Calculated properties

Compound, Symmetry, System, Theory, Remark, Result
TeS2, C2, "sheet, 2 layers", rev-vdW-DF2, -, cleaving energy 0.36 J/m2
Rh2PdZn3 (101) surface, P4/mmm, 11.3 Å thick, r2SCAN+D3(BJ)+SOC, doubtful: it includes the strain energy of another functional's geometry, surface formation energy 2.45 J/m2
FeCo4Ni4 (001) surface, I4/mmm, 3.5 Å thick, HSE06, -, magnetization M 1.63 μB per atom
NiCu5Al4, P3m1, "Sn substituting for Al (site 1 of 4), 25% Sn", HSE06, -, spin polarization near EF -10.81 %
ZrCuGe, Pnma, "(001) surface, 3.7 Å film", HISS, -, E_vac − EF 3.37 eV
Co6CuPd, Pmm2, -, PBEsol, -, magnetization M 1.21 μB per atom
Ru2Rh3CoAl6, I4/mmm, "neutral Ru-on-Al antisite (next to 2 Co, 4 Rh and 2 Ru), 24-atom cell", r²SCAN, -, electronic density of states near the Fermi level (within about 0.4 eV) 0.312 states/eV per atom; spin polarization near EF 8.89 %; largest atomic spin magnetic moment 1.524 Bohr magnetons
Ni5O8 (100) surface, C2/m, 4.5 Å thick, PBEsol+SOC, not the ground state, magnetization M 0.31 μB per atom
SrAg2GeS4, I222, -, HSE06, -, ΔHf -0.86 eV atom⁻¹
Ba2SrEuPd4Zn4, C2/m, -, MACE-MPA-0 (machine-learned potential), -, ΔHf -0.55 eV atom⁻¹
MgHgSe2, P1, -, r²SCAN, -, a-axis lattice constant 4.043 Å; unit-cell parameter b 6.686 Å; cell length c 8.159 Å
BaAgAuF12, Pmm2, -, vdW-DF-cx, -, average volume per atom 16.0 Å3/atom
NbRu2Al, Fm-3m, "Cr substituting for Al, 1 in 8", r²SCAN, -, ΔE_sub 2.63 eV
RhAuCuZn (110) surface, F-43m, 10.6 Å thick, r2SCAN+D3(BJ)+SOC, -, electronic density of states near the Fermi level (within about 0.2 eV) 0.348 states/eV per atom
Zn3S2Te, P3m1, "(11-20) surface, 7.9 Å film", optB88-vdW, -, ionization potential 5.67 eV
Li4OBr2 (100) surface, I4/mmm, 3.9 Å thick, PBEsol, -, surface formation energy 0.36 J/m2